MEAM (force field) run on CrCo₂ intermetallic (Cmcm, no. 63), (010) facet, slab thickness = 12.8 Å finished: surface energy = 1.94 J/m2
DFT (PBEsol) run on FePd6Au5 (Cmmm) finished: formation energy = -0.09 eV/atom
DFT (PBEsol) run on IrRh₃ intermetallic (Pmmm, no. 47), v_Ir (q = 0), Ir-rich environment, 32 atoms per supercell finished: formation energy = 2.05 eV
r2SCAN meta-GGA run on InGa2P2Sb (Imm2), Se substituting for P (next to 4 Ga), 1 in 10 finished: lattice constant a = 4.158 Å, lattice constant b = 4.150 Å, lattice constant c = 17.49 Å, mean distance from the doped site to its 4 nearest neighbours = 2.617 Å, change in volume per atom = 1.845 %
OFR2 run on MoTaSe₃Te (Pmm2, no. 25), Mo_Ta (q = 0) (next to 6 Se), 24-site supercell, all Δμ = 0 relative to the elemental phases (remark: doubtful: it includes the strain energy of another functional's geometry) finished: formation energy = 0.52 eV
r2SCAN meta-GGA run on TiPt₁₂Sn₃ intermetallic (P4/mmm, no. 123), In_Sn (site 1 of 2), 1/6 substitution finished: substitution energy = -0.44 eV
HSE06 hybrid DFT run on ordered Mg₀.₅Hg₀.₅S (010) surface (Pna2₁, no. 33), slab thickness = 12.2 Å finished: ionization energy = 6.72 eV
DFT (PBEsol) run on LaAu₃Al₃ intermetallic (Pmmn, no. 59) finished: elastic Debye temperature = 237.2 K
DFT-LDA run on Mo₂RuCu intermetallic (P4mm, no. 99), (110) facet, slab thickness = 9.0 Å finished: work function = 5.08 eV
r2SCAN meta-GGA run on CoSrSeO₆ (112̄0) surface (P312, no. 149), slab thickness = 9.7 Å finished: largest spin moment on one atom = 1.943 μB
HSE06 hybrid DFT run on sodium chromate (Na₂CrO₄) (I4̄2m, no. 121) finished: lattice constant a = 5.502 Å, lattice constant c = 8.164 Å, density = 2.177 g/cm³, mean distance to the nearest neighbour = 1.825 Å, shortest distance between two atoms = 1.627 Å; vs experiment: Na2CrO4 (Cmcm): density 2.72 g/cm³
DFT (PBEsol) run on CaMgGa₂ intermetallic (P4/mmm, no. 123), Pb_Ga, 1/16 substitution finished: density of states within about 0.4 eV of the Fermi level = 0.354 states/eV per atom
DFT (PBEsol) run on SrY2F8 (C2) finished: volume = 12.8 Å³/atom
DFT (PBEsol) run on CrAl intermetallic (P4/nmm, no. 129), (001) facet, slab thickness = 11.6 Å finished: density of states within about 0.2 eV of the Fermi level = 0.517 states/eV per atom
BEEF-vdW run on platinum nickel phosphide (Pt₆Ni₅P) (Immm, no. 71), (001) facet, slab thickness = 11.5 Å (remark: doubtful: it includes the strain energy of another functional's geometry) finished: surface energy = 1.81 J/m2
DFT (PBEsol) run on Ac₂SrS₂H₄ (I4/mmm, no. 139) (remark: without LO-TO splitting) finished: highest zone-center phonon frequency = 1004 cm-1
HSE06 hybrid DFT run on AgCu₅Zn₄ intermetallic (P4/mmm, no. 123), (110) facet, slab thickness = 6.2 Å (remark: doubtful: the cells may differ in a second way, such as a distortion that only some of them made, so their differences needn't come from the stated change) finished: density of states within about 0.2 eV of the Fermi level = 0.257 states/eV per atom
PET-OMat-S (machine-learned potential) run on scandium gallium aluminum nitride (Sc₂GaAl₃N₆) (P4mm, no. 99), Pb_Al (site 3 of 3), 1/12 substitution finished: substitution energy = 6.06 eV
MACE-MPA-0 (machine-learned potential) run on titanium palladium sulfide (Ti₄PdS₈) (I4̄m2, no. 119), (001) facet, slab thickness = 9.9 Å finished: surface energy = 0.27 J/m2
r2SCAN+D3(BJ)-ATM run on potassium metatitanate (K₂TiO₃) (Cmcm, no. 63), Hf_Ti, 1/6 substitution (remark: doubtful: it includes the strain energy of another functional's geometry) finished: substitution energy = -0.24 eV
BEEF-vdW run on Ba₅Au₂Ga intermetallic (Fmmm, no. 69), Cu_Au, 1/8 substitution (remark: doubtful: it includes the strain energy of another functional's geometry) finished: substitution energy = 1.43 eV
SevenNet-0 (machine-learned potential) run on Au₃Cu₂ intermetallic (Immm, no. 71), (001) facet, slab thickness = 22.5 Å finished: surface energy = 0.84 J/m2; vs experiment: Cu0.4Au0.6 (alloy): mean surface energy 0.91 J/m² (1123 K)
HSEsol run on spinel V₂ZnO₄, Pt_V, 1/8 substitution (remark: not the ground state) finished: density of states within about 0.4 eV of the Fermi level = 0.000 states/eV per atom, net spin moment of the cell = 13 μB, largest spin moment on one atom = 1.646 μB
DFT (PBEsol) run on Cu₃SbTe₄ (100) surface (I4̄2m, no. 121), slab thickness = 12.1 Å finished: work function = 4.87 eV
DFT (PBEsol) run on Pt3S2Te2Se2, sheet finished: formation energy = -0.34 eV/atom
r2SCAN meta-GGA run on Ca₂GaBi₄ intermetallic (I4/mmm, no. 139), Ca_Bi (q = 0), 28-atom supercell finished: mean outward shift of the defect site's first shell of neighbours = 0.083 Å, largest shift of a host atom = 0.346 Å
HSE06 hybrid DFT run on magnesium silver iodide (MgAg₂I₄) (I4̄2m, no. 121) finished: elastic constant C44 = 7.85 GPa, Poisson's ratio (Hill average) = 0.301, longitudinal speed of sound in a polycrystal = 1.976 km/s, transverse speed of sound in a polycrystal = 1.054 km/s, elastic Debye temperature = 103.2 K
HSE06 hybrid DFT run on Ba8SbAs3H4 (I4mm) finished: volume = 29.5 Å³/atom
r2SCAN meta-GGA run on samarium scandium silicide (SmScSi) (I4/mmm, no. 139), (100) facet, slab thickness = 4.2 Å finished: net magnetic moment = 2.18 μB/atom
r2SCAN meta-GGA run on Cd3SnS4 (P4/mmm), neutral S vacancy (next to 5 Cd and 1 Sn), 32-atom cell finished: density of states within about 0.4 eV of the Fermi level = 0.129 states/eV per atom
r2SCAN meta-GGA run on rubidium cadmium tin chloride (Rb₂CdSnCl₆) (R3̄, no. 148), (101̄0) facet, slab thickness = 8.7 Å finished: surface energy = 0.14 J/m2
HSE06 hybrid DFT run on beta-Y₂NCl₃ (C2/m, no. 12), I_Cl (site 2 of 3), 1/18 substitution (remark: doubtful: it includes the strain energy of another functional's geometry) finished: substitution energy = 1.23 eV